Mo6PtRh (Pm-3) | PET-OMAD-S (machine-learned potential) | formation energy from the elements: -0.1 eV atom⁻¹
InGaS2 (R3m), -3% biaxial strain in the (0001) plane | PBE0 | theoretical E_g^dir: 3.356 eV